1. Th2HfTaON5 in Pc: DFT-r2SCAN net moment 0.0 μB/atom
2. K2Sr2Te3 in R-3m: vdW-DF-cx net moment 0.0 μB/atom
3. W7Ge in P4/nmm: DFT-r2SCAN net moment 0.0 μB/atom
4. Sn(SeO3)2 in P-3: r2SCAN+rVV10 net moment 0.0 μB/atom
5. NdWN3 in R3c: MS2 (remark: 4f moments left out) net moment 0.0 μB/atom
6. Li3Mg5Ti14Si2O32 in P1: r2SCAN+U net moment 0.0 μB/atom
7. MgSnAs2 in P-4m2: DFT-r2SCAN net moment 0.0 μB/atom
8. FePt2Zn in I4/mmm: DFT-r2SCAN net moment 1.0 μB/atom
9. Pd2SbTe2 in P63/mmc: DFT-r2SCAN net moment 0.0 μB/atom
10. Co5Pt4 in P4/mmm: DFT-r2SCAN net moment 1.3 μB/atom
11. Mg2Hg2TeSe3 in C2: r2SCAN+rVV10 net moment 0.0 μB/atom
12. BaIrSi in P213: DFT-r2SCAN net moment 0.0 μB/atom
13. Ac2Ti2O7 in Cmc21: DFT-r2SCAN net moment 0.0 μB/atom
14. HfNb2C3 in P-3m1: DFT-r2SCAN net moment 0.0 μB/atom
15. Fe2MoSi in Fm-3m: DFT-r2SCAN net moment 0.0 μB/atom
16. Nb2GeB3 in Cmcm: DFT-r2SCAN net moment 0.0 μB/atom